At the ωB97X-D3(BJ) level, gaseous SnCl2(OtBu)⁻ (singlet, anion of: (tert-butoxo)dichlorotin) shows a zero-point energy of 3.470 eV.

According to PBE0-D3(BJ), the gas-phase reaction Al(NMe2)2(OiPr) → Al(NMe2)2 + OiPr (remark: not checked against measurements) has a bond dissociation enthalpy at 298 K of 459.4 kJ/mol and a reaction entropy at 298 K and 1 bar of 188 J/(mol K).